- amorphous InGaZnO4 (cooled at 3 K/ps), O atom (bonded to 1 Ga and 3 Zn at 1.84 to 2.10 Å), defect-free, quenched sample 3: HSE06 on r2SCAN geometries (remark: such values missed their lab check; a learned potential made the glass) oxygen-17 quadrupolar coupling C_Q -3.02 MHz